At the G0W0+BSE level, Ca2SnO4 (I4/mmm) shows a 589 nm refractive index with excitonic contributions included of 1.929.

At the HSE06+BSE level, BaAt₂ (P-3m1) shows a 589 nm refractive index with excitonic contributions included of 2.245.

At the G0W0+BSE level, ScB₂N₃ (P6₃/m) (at the lattice parameters of AlB₂N₃) shows a 589 nm refractive index with excitonic contributions included of 2.446.

According to HSE06+BSE, moissanite-6H (SiC) (sheared by +5.4% between the [11-20] and [1-100] axes) has a 589 nm refractive index with excitonic contributions included of 2.661. Experimentally, unstrained SiC (6H, P63mc) has a refractive index of 2.7.

According to HSE06+BSE, SnF2 (P4/nmm) (on the lattice of PbF2) has a 589 nm refractive index with excitonic contributions included of 2.337.

According to HSE06+BSE, Mg₃Al₂SiO₈ (Cm) ((010)-plane biaxial strain: -0.5%) has a 589 nm refractive index with excitonic contributions included of 1.784.

At the HSE06+BSE level, La₂Si₂O₇ (Fd-3m) shows a 589 nm refractive index with excitonic contributions included of 2.048. In the lab, La2Si2O7 (phase not stated) shows a refractive index of 1.762 (at 589 nm, greatest principal value).

According to HSE06+BSE, La₃YLu₂O₉ (P3m1) (+1.5% strain applied along the [0001] axis) has a 589 nm refractive index with excitonic contributions included of 2.147.

At the G0W0+BSE level, SrPbSn₂O₆ (P4₂/mcm) shows a 589 nm refractive index with excitonic contributions included of 2.167.

According to HSE06+BSE, CdSiN₂ (I-42d) ((001)-plane biaxial strain: +2.4%) has a 589 nm refractive index with excitonic contributions included of 2.415.

At the HSE06+BSE level, rhombohedral perovskite LaAlO₃ ((10-10)-plane biaxial strain: -1%) shows a 589 nm refractive index with excitonic contributions included of 2.148. As measured, unstrained LaAlO3 (R-3c) has a refractive index of 2 (single crystal, at 611 nm).

According to HSE06+BSE, MgLa₂SiO₆ (R-3) ((0001)-plane biaxial strain: -1.2%) has a 589 nm refractive index with excitonic contributions included of 2.140.